As_i diffusion in rock-salt MgO (charge state -1) was studied in RPA+ on r2SCAN's orbitals (remark: this method missed its lab check), where its 3D migration barrier equals 1.03 eV.